[optPBE-vdW] MgCdSTe (space group P3m1), -0.5% uniaxial strain along [0001] (remark: without LO-TO splitting): highest optical phonon frequency at Γ = 337 cm^-1
[LDA] Hg4S2SeTe (space group Cm), fixed Pb4S2SeTe cell: mean density of states in a window of roughly ±0.2 eV centred on E_F = 0.149 states/eV per atom
[LDA] Na2InGaH4 (space group Amm2): hole effective mass (harmonic mean over directions) = 0.246 mₑ
[PBEsol] cubic CsK2Sb: calculated minimum vertical band gap = 1.047 eV; vs experiment: band gap = 1.0 eV (cubic, p-type photocathode)
[WC] KSnS3 (space group P-1), (001) plane strained biaxially by -1.5%: volume per atom = 27.0 Å^3/atom
[PBEsol] Ta2GeC (space group P63/mmc): stiffness matrix element C33 = 317.4 GPa, stiffness matrix element C44 = 190.4 GPa, Hill-averaged Poisson ratio = 0.289, longitudinal acoustic velocity (polycrystalline average) = 5.295 km/s, isotropic aggregate V_S = 2.882 km/s, Debye temperature from elastic wave velocities = 397.8 K
[r²SCAN+D3(BJ)-ATM] CaMg3Rh4N4 (space group I4/mmm): mean density of states in a window of roughly ±0.4 eV centred on E_F = 0.478 states/eV per atom, excess enthalpy over a mechanical mixture of P4/mmm CaRhN and P4/mmm MgRhN = 48.98 meV per atom
[r²SCAN+rVV10] ordered Sn0.25Ge0.75S (space group Pm), (001) plane strained biaxially by +1.2%: length of lattice vector a = 4.485 Å, unit-cell edge length b = 3.738 Å, unit-cell edge length c = 10.63 Å, mass density = 4.331 g/cc, average nearest-neighbor distance ⟨d_NN⟩ = 2.456 Å, min. Sn–1NN distance = 2.612 Å